Simulation summary

compound	symmetry	system	method	remark	surface energy σ [J m⁻²]
Al1 Ga1 N2 (010) surface	#26	10.9 Å thick film	DFT (PBE)	doubtful: it includes the strain energy of another functional's geometry	1.7